Simulation summary

According to GGA-PBEsol, Zn2Si2P3Sb (space group C2, No. 5) has a formation energy of -0.19 eV/atom.
At the RPA@PBEsol level, Ni3Sn (space group I4/mmm) (remark: doubtful: it includes the strain energy of another functional's geometry) shows a formation energy of -0.20 eV/atom. When Ni3Sn (P63/mmc) is measured, the formation enthalpy is -97.3 kJ/mol (298 K).
At the LDA level, LaHfP2 (space group R-3m, No. 166) (remark: doubtful: it includes the strain energy of another functional's geometry) shows a formation energy of -1.47 eV/atom.
At the MS1 level, TaPtSe4 (space group P2/m, No. 10) (remark: doubtful: it includes the strain energy of another functional's geometry) shows a formation energy of -0.43 eV/atom.
According to rVV10, Pu4BiPb3 (space group Pm-3m, No. 221) (remark: not the ground state) has a formation energy of -0.09 eV/atom.
According to vdW-DF-C09, CuNiO2 (space group R-3m, No. 166) (remark: doubtful: it includes the strain energy of another functional's geometry) has a formation energy of -0.92 eV/atom.
According to GGA-PBEsol, Mg2Hg2Se3S (space group Pm) has a formation energy of -0.70 eV/atom.
According to PET-OMAD-S (machine-learned potential), HfTiCSi (space group Pm, No. 6) has a formation energy of -0.79 eV/atom.
At the SevenNet-l3i5 (machine-learned potential) level, Y4SbTe3 (space group Cmmm, No. 65) shows a formation energy of -1.33 eV/atom.
According to PET-MAD-S 1.6 (machine-learned potential), SnBi2Se2Te2 (space group Imm2, No. 44) has a formation energy of -0.25 eV/atom.
According to GGA-PBEsol, IrTi4Al5 (space group P4/mmm, No. 123) has a formation energy of -0.50 eV/atom.
According to LDA, Sr2CaIrS6 (space group P21/c, No. 14) (remark: doubtful: it includes the strain energy of another functional's geometry) has a formation energy of -1.50 eV/atom.
At the GGA-PBEsol level, Ca2ReRh3 (space group R-3m, No. 166) shows a formation energy of -0.25 eV/atom.
At the GGA-PBEsol level, Co3PdNi2 (space group P3m1) shows a formation energy of 0.07 eV/atom.
According to HSE, Ag3HfF7 (space group R3m, No. 160) (remark: doubtful: it includes the strain energy of another functional's geometry) has a formation energy of -2.43 eV/atom.
According to r²SCAN, BaRhO6I (space group P312, No. 149) (remark: doubtful: two programs disagree under PBEsol) has a formation energy of -1.38 eV/atom.
At the LDA level, Hf3NiN (space group Cmcm, No. 63) (remark: doubtful: it includes the strain energy of another functional's geometry) shows a formation energy of -1.19 eV/atom.
According to r2SCAN+D3(BJ), TiVHf2S8 (space group P-3m1, No. 164) has a formation energy of -1.57 eV/atom.
According to BLYP, TiSn2 (space group Fddd) (remark: doubtful: it includes the strain energy of another functional's geometry) has a formation energy of -0.02 eV/atom.
According to rev-vdW-DF2, Ga2TeS (space group P-3m1, No. 164) (P-3m1 ordering, 17% unlike pairs) has a formation energy of -0.46 eV/atom.
According to r2SCAN+SOC, Sc4CdCu2Zn (space group R-3m, No. 166) has a formation energy of -0.30 eV/atom.
According to TM, LaPtBiO (space group P4/nmm, No. 129) (remark: doubtful: it includes the strain energy of another functional's geometry) has a formation energy of -1.68 eV/atom.
At the LDA level, Y2O3 (space group R-3c, No. 167) (remark: doubtful: it includes the strain energy of another functional's geometry) shows a formation energy of -3.88 eV/atom. Measurements on Y2O3 (C) find a formation enthalpy of -1905.3 kJ/mol (298 K).
At the AM05 level, WRu2Zn (space group Fm-3m, No. 225) shows a formation energy of -0.09 eV/atom.
At the MACE-MPA-0 (machine-learned potential) level, SiP2O7 (space group P63/m, No. 176) shows a formation energy of -2.48 eV/atom.
According to HSE, La2InTe (space group Cmcm, No. 63) (remark: doubtful: it includes the strain energy of another functional's geometry) has a formation energy of -1.25 eV/atom.
According to SCAN+rVV10, SnMo2Se2Te4 (space group P3m1, No. 156) (remark: doubtful: it includes the strain energy of another functional's geometry) has a formation energy of -0.14 eV/atom.
According to GGA-PBEsol, Mn2Fe2Pt4Ni5 (space group Cm) has a formation energy of -0.13 eV/atom.
According to vdW-DF-C09, TaMnIrNi (space group Pmmm) (remark: doubtful: it includes the strain energy of another functional's geometry) has a formation energy of -0.38 eV/atom.
At the GGA-PBEsol level, CaMg2NiSe4 (space group Fmmm) (remark: doubtful: it relaxed to a cell whose proportions differ from the given one's by over 8%) shows a formation energy of -1.08 eV/atom.
According to OFR2, UPt2In (space group I4/mmm, No. 139) (remark: doubtful: it includes the strain energy of another functional's geometry) has a formation energy of -0.60 eV/atom.
According to HSE, MgHg2ZnTe4 (space group P-4m2, No. 115) has a formation energy of -0.54 eV/atom.